crystal  space group  system  theory  EA [eV]  experiment
Al5InN6 (010)  C2/m, no. 12  13.3 Å film  DFT (LDA)  4.24  -
SnTe  R-3m  sheet, 3 layers  HSEsol  4.20  SnTe (cubic, Fm-3m): electron affinity = 4.5 eV (298 K)